DFT-r2SCAN gives Pd3La7 [P63mc] a lattice constant a of 10.362 Å and a lattice constant c of 6.631 Å.

r2SCAN with HSE06 band edges + a polaron self-interaction correction gives Zr on In's site in InAl7N8 [Cm] (an ordered alloy) (remark: this method missed its lab check on levels) a zero phonon line (hole capture at charge 0) of 4.18 eV, a relaxation energy (hole capture at charge 0) of 0.68 eV, a mean phonon energy (hole capture at charge 0) of 84 meV, a lower bound on the Huang Rhys factor (hole capture at charge 0) of 8.1, a classical barrier to nonradiative capture (hole capture at charge 0) of 4.47 eV and an emission width at 300 K (hole capture at charge 0) of 0.59 eV.

LC-ωPBE-D3(BJ)/SMD//B3LYP-D4 with no outer waters gives the aqueous conversion of [Y(C2O4)(H2O)7]⁺ (tricapped trigonal prismatic, singlet, ligand bound by 2 carboxyl O) to [Y(C2O4)(H2O)6]⁺ (square antiprismatic, singlet, ligand bound by 2 carboxyl O) (balanced by liquid water; ligand, in any protonation state: oxalate) (remark: not checked against measurements) a standard Gibbs energy change at 25 °C of -23.4 kJ/mol.

ωB97M-V/SMD//B3LYP-D4 gives the aqueous cleavage of the Si-O bond of SiF-O at a corner of the cage Si4O6, whose other corners bear H (a cluster model of SiO2) by water (3 further explicit waters, in pure water, associative path) (remark: this method missed its lab check) an electronic energy of the product complex relative to the separated reactants of -109.6 kJ/mol.

r2SCAN+rVV10//rev-vdW-DF2 gives the reaction cyclo[CH2CHCHCHCHCH]* → C6H6* + H* on Ir(111) (remark: the same calculation in rev-vdW-DF2 missed its lab check) an activation barrier from the adsorbed reactant of 0.41 eV.

DFT-PBEsol gives interstitial O at the Σ5 (310)[001] symmetric tilt grain boundary in CsCl-type NiAl (1.29 solute atoms per nm²) (remark: not checked against measurements) a segregation energy from the same sort of site in bulk NiAl (negative if bound) (most stable site) of -1.88 eV.

ωB97M-V//ωB97X-D3(BJ) gives the gas-phase dissociative electron attachment e⁻ + CuCp(C2H4) → CuCp⁻ + C2H4 (remark: not checked against measurements; a structure keeps a stray imaginary mode) a thermochemical threshold energy at 0 K of 0.90 eV.

PBEsol with a finer k-mesh on r2SCAN+rVV10 geometries predicts that a short-circuited metal-insulator-metal stack of W(110), tetragonal P42/nmc HfO2(100) and W(110) (8 cation planes thick, clamped to the polar phase's lattice, pseudocubic indices, fourfold axis in the plane along the polar phase's long axis, bcc W strained to fit the film, abrupt single-domain model) (remark: the same calculation in HSE06 missed its lab check) has an electron barrier (mean of both interfaces) of 1.15 eV and a hole barrier (mean of both interfaces) of 3.37 eV.

HSE06 on r2SCAN geometries gives an O atom (bonded to 2 In and 1 Ga; 3.38 Å from the defect) at interstitial H (charge -1; as a hydroxyl; nearest metals Ga at 2.4 Å, In at 2.6 Å, In at 2.7 Å, Ga at 2.8 Å and Ga at 2.9 Å) in amorphous indium-gallium oxide (1:1 In:Ga) (remark: such values missed their lab check; a learned potential made the glass; the structure isn't a minimum in HSE06; metals trap two of the electrons, and in HSE06 such forms are almost never as stable as charge +1; includes a lasting rearrangement of the glass) a quadrupole coupling C_Q of ¹⁷O of 5.52 MHz.

r2SCAN+rVV10 predicts that the reaction Ga (adatom) + Ge (top layer) → Ga (top layer) + Ge (adatom) (an adatom's exchange into the top layer) on clean Si(001)-2×1, with its top layer of Ge (2.36 nm² cell) has a zero-point correction to the activation barrier of -0.01 eV and a zero-point correction to the reaction energy of 0.00 eV.

r2SCAN+rVV10 predicts that h-BN-like ZnO with 33.3% Mg substitution on the cation sublattice, layers constrained to be planar (clamped to the wurtzite phase's (0001) plane at -1% biaxial strain, one quasi-random Zn32Mg16O48 cell) (remark: not checked against measurements) has an energy relative to the wurtzite film of 258.6 meV per formula unit.

transition-state theory on r2SCAN+rVV10 predicts that the reaction [C6H6N]* + WCl5 → Cl* + [C6H6N]WCl4 at a full inhibitor layer of aniline (bound by aniline → C6H6N* + ½ H2; 4.5 per nm²) on clean TiN(100) (1.78 nm² cell, gas at 10 Pa) (remark: not checked against measurements; in the adsorbed product the ligand only bridges to the surface; the separated products may be too high; with estimated vibrations) has a Arrhenius activation energy of desorption of the gaseous product (400 °C) of 1.19 eV, a log10 of the prefactor of desorption of the gaseous product in s⁻¹ (400 °C) of 19.8 and a log10 of the rate constant of desorption of the gaseous product in s⁻¹ (400 °C) of 10.9.

DFT-r2SCAN predicts that an O atom (neighbours Ga at 1.83 Å (which has 4 O), Ga at 1.83 Å (3 O), Zn at 2.06 Å (5 O); 3.17 Å from the defect) at an O vacancy (charge +1; the missing O was bonded to 3 Ga; nearest metals Ga at 1.9 Å, Ga at 2.1 Å, Ga at 2.4 Å, Ga at 2.8 Å and Zn at 3.1 Å) in amorphous gallium-zinc oxide (2:1 Ga:Zn) (remark: a learned potential made the glass; this form is never the stable one in HSE06) has a net s spin on the atom (in its PAW sphere) of 0.005 electrons and a net p spin on the atom (in its PAW sphere) of 0.048 electrons.

DFT-r2SCAN gives 4H-SiC (P63mc) with Sb on 1.56% of the Si sites (7.6×10²⁰ cm⁻³) (periodic array of neutral dopants, site beside 4 C (hexagonal), at the undoped r2SCAN lattice, site symmetry 3m) (remark: the same calculation in HSE06 missed its lab check; another form is close in energy, and other methods may prefer it) a change from spin-orbit coupling in the optical effective mass (undoped host with as many electrons in rigid bands) of 0.0 %.

ωB97M-V/SMD//B3LYP-D4 predicts that the aqueous cleavage of the Si-N bond of SiH(NH2)2-NHSiH3 (a cluster model of hydrogen-rich nitride or polysilazane) by H3PO4 (3 further explicit waters, etchant at 1 mol/L, associative path) (remark: this method missed its lab check; probably overstates the barrier, as another protonated group would leave first; ωB97M-V's Si-N barriers are far below those from measured etch rates) has a Gibbs energy barrier at 25 °C (largest rise from the reactants or any minimum reached first) of 24.4 kJ/mol and a log10 of the Eyring rate per bond in s⁻¹ (25 °C, 1 mol/L of etchant) of 8.5.

DFT-r2SCAN predicts that vacancy-mediated Mg diffusion in CuAl2 (copper dialuminide) [I4/mcm] (on Al's site, paired with a vacancy of Al) has a Bader charge of Mg (at the transition state) of 1.58 e, a magnetic moment of Mg (at the transition state) of 0.0 μB, a relaxation volume (at the transition state) of -1.8 Å³, a shortest Mg-Cu distance (at the transition state) of 2.62 Å and a shortest Mg-Al distance (at the transition state) of 2.87 Å.

ωB97M-V//PBE0-D3(BJ) gives gaseous RhF6 a ground-state spin multiplicity of 4.

RPBE//PBE0-D3(BJ) gives the gas-phase reaction Pt(CH3)2(CO)2 → Pt(CO)2 + C2H6 (remark: the same calculation in ωB97M-V missed its lab check on main-group barriers) an activation enthalpy at 298 K (one step) of 170.3 kJ/mol.

PBEsol on r2SCAN+rVV10 geometries gives a freestanding HfO2 membrane with (001) faces and 6 cation layers, derived from the polar oIII polymorph (Pca2_1) (polar axis c, 1×2 cell, with 2 × (OH⁻ added on the positive face and H⁺ added on the negative face), doped with 1 Be for Hf and 1 O vacancy per 52 Å² cell, dopants in the outermost cation layer at the polarization's negative face) (remark: not checked against measurements; includes a lasting rearrangement of the host) a solution energy (taking up wurtzite BeO and giving off monoclinic HfO2) of 0.009 eV per Be.

transition-state theory on ωB97M(2)//PBE0-D3(BJ) gives the gas-phase reaction ZnCp2 + H2O → ZnCp(OH) + CpH (remark: not checked against measurements; the barrier from the reactants' complex may be much higher) a log10 of the rate per molecule in s⁻¹ under 100 Pa of the co-reactant (200 °C) of -1.6, a log10 of the rate per molecule in s⁻¹ under 100 Pa of the co-reactant (300 °C) of -1.0 and a log10 of the rate per molecule in s⁻¹ under 100 Pa of the co-reactant (400 °C) of -0.5.

DFT-HSE06 gives Cr_Ga in monoclinic gallium(III) oxide (charge 0, spin 3/2, on the Ga site with 6 O at a mean 2.00 Å, about Cs symmetry, nucleus: Ga with 4 O at 1.83 to 1.87 Å, 3.41 Å from the atom with the most spin, mean of 2 alike) a quadrupole coupling eQVzz/h of ⁶⁹Ga of 15.3 MHz, a field-gradient asymmetry η of 0.66, a net spin on the atom (in its Voronoi cell) of 0.002 electrons, a net s spin on the atom (in its PAW sphere) of 0.001 electrons and a net p spin on the atom (in its PAW sphere) of 0.001 electrons.

optB88-vdW//rev-vdW-DF2 predicts that CO on O/Rh(111) at an O precoverage of 4.0 atoms/nm² (1.01 nm² cell) (remark: the same calculation in rev-vdW-DF2 missed its lab check on clean surfaces; the search may have missed a lower arrangement of the layer) has an adsorption energy (negative if bound) of -1.89 eV and a change in adsorption energy from the clean surface (positive if weaker) of 0.12 eV.

r2SCAN+rVV10//rev-vdW-DF2 gives SiH3F* dissociation to SiH3* + F* at the (111) surface of molybdenum (remark: the same calculation in rev-vdW-DF2 missed its lab check; it probably has a faster way to split; DFT didn't follow the whole path) an activation barrier from the adsorbed reactant of 0.13 eV and an energy of the transition state relative to the gas-phase reactant of -1.60 eV.

PBEsol (partly with r2SCAN force constants) + T-matrix and Boltzmann transport gives Si_As in B3 aluminum arsenide (charge -1, no free-carrier scattering, 1e20 defects/cm³) (remark: the same calculation in r2SCAN missed its lab check on dopants that give free carriers) a mean phonon-defect scattering rate from the mass change alone (0.5 THz) of 0.0076 ns⁻¹, a mean phonon-defect scattering rate from the mass change alone (1 THz) of 0.13 ns⁻¹, a mean phonon-defect scattering rate from the mass change alone (1.5 THz) of 0.72 ns⁻¹, a mean phonon-defect scattering rate from the mass change alone (2 THz) of 3.1 ns⁻¹, a mean phonon-defect scattering rate from the mass change alone (3 THz) of 28 ns⁻¹ and a mean phonon-defect scattering rate from the mass change alone (4 THz) of 68 ns⁻¹.

ωB97M-V/SMD//B3LYP-D4 gives the second intermediate in the aqueous cleavage of the Si-Si bond of SiH2(OH)-Si(SiH3)3 (a cluster model of silicon) by OH⁻ (3 further explicit waters, etchant at 1 mol/L, associative path; at this point: with the bond broken and a new group on the center) an intrinsic atomic orbital charge on the central Si of 1.37 e and an intrinsic atomic orbital charge on the leaving Si of -0.51 e.

DFT-r2SCAN gives a free-standing 1.07 nm thick (001) film of TiSi2 [Fddd] (with a the shortest axis and c the longest, 5 atomic layers, with 5.1 N atoms/nm² adsorbed in an ordered layer on the top face) (remark: not checked against measurements; for the clean film: magnetic here, unlike the bulk, perhaps spuriously) an adsorption energy per N atom (against ½ N2, negative if bound, without zero-point energy) of -1.55 eV.

ωB97X-D3(BJ) gives gaseous InH(NEt2)⁺ (singlet, cation of: (diethylamido)hydridoindium) a Hirshfeld charge on the In atom of 0.82 e, a Hirshfeld charge on the lone H on the central In of -0.02 e and a Hirshfeld charge on the diethylamido ligand of 0.21 e.

rev-vdW-DF2 gives SiH2F/TaSi2(10-12) (Si-terminated) a shortest bond from adsorbate Si to surface Si of 2.32 Å, a shortest bond from adsorbate Si to surface Ta of 2.81 Å, a shortest bond from adsorbate H to surface Ta of 1.97 Å, a F-Si bond length within the adsorbate of 1.62 Å and a longest Si-H bond length within the adsorbate of 1.61 Å.

r2SCAN+rVV10 predicts that one CO2 molecule in organosilica glass (SiCOH) with Si:CH3 = 3:2 (model composition Si27C18O45H54) (at one cell's bottleneck, centred 1.94 Å from the nearest atom of the undisturbed glass, closest contact O to H 2.41 Å, at the transition state) (remark: the glass is a bond-switching model; what the saddle joins is unconfirmed; the top is approximate, as no saddle converged) has a Bader charge of the molecule of -0.02 e, a longest bond length in the molecule of 1.169 Å, a largest displacement of an atom of the glass of 1.29 Å and a strain energy of the glass of 0.14 eV.

harmonic transition-state theory on r2SCAN+rVV10//rev-vdW-DF2 predicts that the reaction TaI* → Ta* + I* on N-terminated ε-TaN(10-11) (remark: the same calculation in rev-vdW-DF2 missed its lab check on barriers) has a log10 of the forward rate constant in s⁻¹ (200 °C) of 7.9, a log10 of the forward rate constant in s⁻¹ (300 °C) of 8.7, a log10 of the forward rate constant in s⁻¹ (400 °C) of 9.2 and a log10 of the backward rate constant in s⁻¹ (300 °C, per site at unit coverages) of 11.4.

DFT-r2SCAN gives As_Hf in m-hafnia (net spin 1 μB at charge -4 and 0 μB at charge -5) (remark: it has rearranged away from the named sites; one charge is never the lowest (negative U); such barriers missed their lab check, and real ones can be far lower) a classical capture barrier from the configuration-coordinate curves (electron capture at charge -4) of 0.00 eV and a Marcus capture barrier (electron capture at charge -4) of 0.00 eV.

DD-r2SCAN predicts that vanadium (V, which isn't a vacancy) on Si's site in β-Si3N4 [P63/m] (in its lowest form at each charge) (remark: the supercell may bias an open shell's anisotropy; not checked against measurements) has a lowest principal value of the elastic dipole (positive if it expands the crystal) (charge 0) of 7.0 eV, a middle principal value of the elastic dipole (positive if it expands the crystal) (charge 0) of 9.4 eV and a highest principal value of the elastic dipole (positive if it expands the crystal) (charge 0) of 12.5 eV.